Compound	Symmetry	Method	Remark	Formation enthalpy [eV per atom]
ordered Na0.25Li0.75PoSeS	C222, orthorhombic	AM05	doubtful: it includes the strain energy of another functional's geometry	-0.51